V3SnO8 (P2), Bi substituting for V (site 2 of 3), 1 in 6
functional: r2SCAN
unit-cell parameter a: 4.774 Å
lattice parameter b: 5.600 Å
unit-cell parameter c: 4.992 Å
mean dopant-site bond length (CN = 6): 2.333 Å
relative change in volume per atom: 8.413 %

Sn2FeNb6 (P31m), cadmium incorporated on the tin sublattice, 1 out of 6
functional: r2SCAN
unit-cell parameter a: 7.469 Å
unit-cell parameter c: 3.381 Å
mean dopant-site bond length (CN = 9): 2.887 Å
relative change in volume per atom: -0.240 %

SrAuP (I41md)
functional: r2SCAN
unit-cell parameter a: 4.316 Å
unit-cell parameter c: 14.94 Å
crystal density: 7.532 g cm⁻³
mean NN distance: 2.744 Å
shortest interatomic distance d_min: 2.476 Å

VPt2S6 (P-3m1), Cr substituting for V, 1 in 4
functional: r²SCAN+rVV10
unit-cell parameter a: 3.496 Å
unit-cell parameter c: 15.63 Å
mean dopant-site bond length (CN = 6): 2.406 Å
relative change in volume per atom: -0.726 %

CuIr3Sr2Ge4 (C222), silicon incorporated on the germanium sublattice (site 1 of 3), 1 out of 12
functional: r2SCAN
unit-cell parameter a: 6.061 Å
lattice parameter b: 6.123 Å
unit-cell parameter c: 10.13 Å
mean dopant-site bond length (CN = 4): 2.431 Å
relative change in volume per atom: -0.549 %

Pt8LaCa3 (P3m1)
functional: r2SCAN
unit-cell parameter a: 5.439 Å
unit-cell parameter c: 8.962 Å

TiCrAgS4 (I212121)
functional: r2SCAN
unit-cell parameter a: 7.236 Å
lattice parameter b: 7.319 Å
unit-cell parameter c: 10.18 Å

L12 Al3Ti, iridium incorporated on the aluminum sublattice, 1 out of 24
functional: r2SCAN
unit-cell parameter a: 3.946 Å
mean dopant-site bond length (CN = 12): 2.748 Å
relative change in volume per atom: -0.734 %

MoW5 (P4/mmm)
functional: r2SCAN
unit-cell parameter a: 3.168 Å
unit-cell parameter c: 9.482 Å

Ni3Pt3FeMn (P-4m2), chromium incorporated on the manganese sublattice, 1 out of 4
functional: PBEsol
unit-cell parameter a: 3.692 Å
unit-cell parameter c: 7.443 Å
mean dopant-site bond length (CN = 12): 2.659 Å
relative change in volume per atom: -0.113 %

corundum-type In2O3 (R-3c), Li substituting for In, 6.25% Li
functional: r2SCAN
unit-cell parameter a: 5.492 Å
unit-cell parameter c: 14.57 Å
mean dopant-site bond length (CN = 6): 2.246 Å
relative change in volume per atom: -0.530 %

Ge7SSe3Te3 (Cm), bismuth incorporated on the tellurium sublattice (site 2 of 3), 1 out of 12
functional: r2SCAN
unit-cell parameter a: 7.825 Å
lattice parameter b: 3.995 Å
unit-cell parameter c: 23.07 Å
mean dopant-site bond length (CN = 6): 3.001 Å
relative change in volume per atom: 0.454 %